Computed values

| Formula | Symmetry | Case | Functional | Remark | Enthalpy of formation [eV atom⁻¹] |
|---|---|---|---|---|---|
| trigonal Sn2TiS3Se3 | #156 | - | r2SCAN+rVV10 | - | -0.80 |
| hexagonal Ba-Cu-Ga compound BaCuGa | #187 | - | rSCAN | - | -0.20 |
| cubic Nb-Ni-Sn compound NbNiSn | #216 | - | OFR2 | - | -0.21 |
| hexagonal Li-Cu-In compound LiCu6In | #187 | - | DFT-r2SCAN | - | 0.00 |
| trigonal BaTiAsPS8 | #143 | - | DFT-r2SCAN | - | -0.89 |
| Y3ScO | Pm-3m | - | DFT-PBEsol | - | -1.20 |
| orthorhombic niobium vanadium boride NbVB4 | #51 | (2+2) SL | DFT-r2SCAN | - | -0.73 |
| trigonal magnesium mercury zinc sulfide MgHg2ZnS4 | #156 | - | MS-PBEl | doubtful: it includes the strain energy of another functional's geometry | -0.56 |
| orthorhombic sodium lithium copper bromide NaLiCu2Br4 | #23 | - | DFT-PBEsol | doubtful: it relaxed to a cell whose proportions differ from the given one's by over 8% | -0.94 |
| SrMgTl2 | Fm-3m | - | DFT-PBEsol | - | -0.33 |
| monoclinic calcium zinc phosphide CaZnP | #12 | - | DFT-HSE06 | - | -0.84 |
| monoclinic scandium niobium telluride Sc4NbTe4 | #12 | - | OFR2 | doubtful: it includes the strain energy of another functional's geometry | -0.91 |
| cubic magnesium lanthanum oxide MgLa3O | #221 | - | WC | - | -1.24 |
| hexagonal Na3Sr3P2Sb | #189 | - | DFT-r2SCAN | - | -0.98 |
| rhombohedral lithium copper aluminum oxide LiCuAl2O4 | #166 | (2+2) SL | AM05 | doubtful: it includes the strain energy of another functional's geometry | -2.29 |
| TiPdNi2Ge2 | P4mm | - | rMS-RPBEl | doubtful: it includes the strain energy of another functional's geometry | -0.51 |